Simulation summary

r2SCAN run on Ta6CN (P-31c) finished: theoretical density = 15.5 g/cm³
r2SCAN+rVV10 run on BaBi2SnS6 (R3) finished: theoretical density = 5.28 g/cm³
r2SCAN run on Pd5Zn4In (P4/mmm) (remark: elastically unstable) finished: theoretical density = 10.3 g/cm³
r2SCAN+U run on La2CoMnO6 (C2/m) finished: theoretical density = 6.87 g/cm³
r2SCAN+rVV10 run on Ca11ZnSb9 (Iba2) finished: theoretical density = 4.39 g/cm³
r2SCAN run on Sc6IrSn2 (P-62m) finished: theoretical density = 5.72 g/cm³
r2SCAN run on RhO(SO4) (C2/c) finished: theoretical density = 4.48 g/cm³
r2SCAN run on Ti3Sb2(PO4)6 (R3) finished: theoretical density = 3.41 g/cm³
r2SCAN run on RbNTeO3F4 (P-1) finished: theoretical density = 3.72 g/cm³
r2SCAN run on Cs5BiMo4O16 (C2/c) finished: theoretical density = 4.78 g/cm³
r2SCAN run on Tl3InF6 (Fm-3m) finished: theoretical density = 6.95 g/cm³
r2SCAN run on Sr2MnInS5 (Cmc21) finished: theoretical density = 3.92 g/cm³
r2SCAN run on dittmarite-type KMgPO4·H2O finished: theoretical density = 2.69 g/cm³
r2SCAN+rVV10 run on MgZnSe2 (Pnma) (remark: elastically unstable) finished: theoretical density = 3.66 g/cm³
r2SCAN+rVV10 run on K5Pa3Se8 (R-3m) finished: theoretical density = 5.15 g/cm³
r2SCAN run on BaAl2O4 (P212121) finished: theoretical density = 4.07 g/cm³; vs measured: BaAl2O4 (P63): density 3.99 g/cm³